DFT results

V2AlC in No. 194, vacancy-assisted Ca migration, Al-site substitutional–vacancy pair, vacancy also on the Al site
functional: r2SCAN meta-GGA
local magnetic moment on Ca in the most stable configuration: 0 μ_B
relaxation volume in the lowest-energy state: 10.1 Å³
d_min(Ca-V) in the lowest-energy configuration: 2.64 Å
d_min(Ca-Al) in the lowest-energy configuration: 2.86 Å

a-SnO2, reaction Sn-O + HCl → Sn-Cl + H-O of one molecule with one Sn-O bond, for cleavage of one 1.92 Å bond selected for a low transition-state energy, where the attacked Sn has 6 O neighbors and the departing O has 2 Sn neighbors, with an Sn–O–Sn angle of 140°
functional: r²SCAN+rVV10
remark: a learned potential made the glass
computed Γ-point band gap of the cell before the molecule is introduced: 1.21 eV

amorphous indium gallium oxide with an atomic In:Ga ratio of 1:5, O atom (bonded to 1 In and 2 Ga; to 2 Ga without the defect; 2.88 Å from the defect) at interstitial H (charge -1; as H on metal; nearest metals In at 1.8 Å, Ga at 2.5 Å, Ga at 2.7 Å, Ga at 2.9 Å and Ga at 3.0 Å)
functional: r2SCAN meta-GGA
remark: not checked against measurements; a learned potential made the glass; usually not the lowest form at this charge; without the cell's charged background, about 0.2 eV higher per unit of positive charge; with the core hole its sign may differ
initial-state ΔBE(O 1s) vs. the O mean in the defect-free film: -1.27 eV
O 1s binding energy shift without final-state effects, relative to the same atom in the absence of the defect: -0.24 eV

O penetration into CoSi2(110) (Co/Si termination), O overlayer of areal density 9.9 nm⁻² (8 atoms per cell), most weakly held atom penetrating from its optimal site no more than 2.15 Å beneath the surface to its optimal site 2.15 to 4.3 Å beneath it, remainder left adsorbed
functional: rev-vdW-DF2
remark: not checked against measurements; metastable, as a structure with a displaced host atom lies lower
overall barrier height excluding zero-point energy: 2.04 eV
ΔZPE‡: -0.04 eV
ν0(300 °C): 8e+12 s⁻¹

Ta-terminated θ-TaN(0001) surface, free of adsorbates, etch step CHF3(g) → CF (on 3 Ta) + F (on 1 Ta) + F (on 3 Ta) + H (on 1 Ta), where that H hasn't left its own atom, but only leans on the surface (CHF3 breaking its C-F bond), 0.89 nm² surface cell
functional: r²SCAN+rVV10
remark: not checked against measurements; its electronic state is in doubt; the surface is metastable, as it has a lower form
adsorption energy before reaction (negative if bound): -0.25 eV
ΔE from the separated reactants to the product: -5.43 eV

pristine InP (110) facet, Al atom (in C2H6Al; bonded to 2 C, and to 2 P of the surface) of the adsorbed product of the step AlMe3 → AlMe2* + Me*, θ = 0.68 nm⁻²
functional: HSE06 ΔSCF on r²SCAN+rVV10 geometries
remark: its lab check passed, but had no case like this; its calibration, in a metal, may not carry over; the product may have lower forms
Al 2p3/2 BE (vs. E_vac of the adsorbate-free surface, one-point calibration to experiment): 77.93 eV

amorphous InGaZnO4, metal with a share of the trapped electrons at an O vacancy holding one H (charge -1; with two electrons trapped on metals)
functional: r2SCAN meta-GGA
remark: such values missed their lab check, which had only other elements; a learned potential made the glass; most sites may ionize in a larger cell; some sites aren't minima in HSE06; some sites include a lasting rearrangement of the glass; most sites are probably less stable than at charge +1
average absolute ¹¹⁵In quadrupole coupling constant C_Q over 50 sites occupied by In: 275 MHz
¹¹⁵In nuclear quadrupole coupling constant C_Q (absolute value, minimum over 50 indium sites): 75 MHz
unsigned quadrupolar coupling C_Q of the ¹¹⁵In nucleus, greatest value among 50 sites where the species is In: 530 MHz
site-to-site variation in the absolute ¹¹⁵In quadrupole coupling constant C_Q (1σ, 50 indium sites): 101 MHz
mean absolute ¹¹⁵In NQCC (C_Q) for the 14 sites with 3 O in the first coordination shell: 348 MHz
mean absolute ¹¹⁵In NQCC (C_Q) for the 22 sites with 4 O in the first coordination shell: 251 MHz

Sn substituting for Si at the (112)[1-10] symmetric tilt grain boundary in C11b WSi2, substituting for Si 2.8 Å from the boundary plane, one solute atom per 0.82 nm²
functional: r2SCAN meta-GGA
remark: not checked against measurements
segregation energy from substitutional solution in the WSi2 bulk (negative when the solute is bound): -0.32 eV

the first transition state in the aqueous cleavage of the Si-N bond of Si(CH3)3-NHSiH3 (a cluster model of SiCN) by water (helped by NH3), 3 further explicit waters, etchant at 1 mol/L, associative path; at this point: Si-O forms
functional: ωB97M-V/SMD//B3LYP-D4
WBI of the Si–N bond to the leaving group: 0.60
intrinsic atomic orbital partial charge on the central silicon atom: 1.45 e
IAO charge on the leaving N: -1.15 e
Wiberg bond order of the Si–O bond being formed: 0.22

amorphous In-Ga-Zn oxide (In:Ga:Zn = 2:3:1), Ga atom (with a share of the trapped electrons; neighbours O at 1.84, 1.88 and 1.88 Å; nearest metal In at 2.51 Å; 3.6 Å from the defect) at interstitial H (charge -1; as a hydroxyl; nearest metals Zn at 2.3 Å, Zn at 2.4 Å, In at 2.6 Å, Ga at 2.6 Å and Ga at 2.7 Å)
functional: LAK on r²SCAN geometries
remark: such values missed their lab check; a learned potential made the glass; metals trap two of the electrons, and in HSE06 such forms are almost never as stable as charge +1; includes a lasting rearrangement of the glass
nuclear quadrupole coupling constant C_Q of ⁷¹Ga: -11.4 MHz
η (EFG): 0.22

diamond (C), vacancy–Te defect pair (V_C–Te_C), lowest-energy structure on the migration pathway
functional: r2SCAN meta-GGA
remark: depends on the cell's size; this method missed its lab check
defect relaxation volume for q = 0: 10.6 Å³

N_O near the a-HfO2/a-In3GaZn2O8 interface, a-In3GaZn2O8 side, 6.4 Å from interface 1, local coordination 1 Ga + 2 In + 1 Zn
functional: TASK
remark: one site in one model; a metastable level in HSE06; the glass itself may hold the carrier; includes a wider rearrangement of the stack; not converged with the cell's size; its depth differs with its charge; the same calculation in HSE06 missed its lab check
trap energy ET − EV for the +4/+3 transition, with respect to the a-In3GaZn2O8 valence band: 0.07 eV